Calculated properties

Crystal, Case, Method, Result
non-polar orthorhombic (Pbcn) HfO2 with La on 3.12% of the cation sites and V on 3.12% of the cation sites, "stress-free, one quasi-random Hf30LaVO64 cell", r²SCAN+rVV10, mean Bader charge of La 2.17 e; mean Bader charge of Hf 2.73 e; mean Bader charge of V 2.38 e; mean Bader charge of O -1.35 e
"tetragonal (P42/nmc) ZrO2 co-doped with La on 3.12% and Sc on 3.12% of the cation sites, with compensating vacancies on 1.56% of the O sites", "fully relaxed, single Zr30LaScO63 SQS", r²SCAN+rVV10, mean Bader charge of La 2.15 e; mean Bader charge of Zr 2.69 e; mean Bader charge of Sc 2.12 e; mean Bader charge of O -1.35 e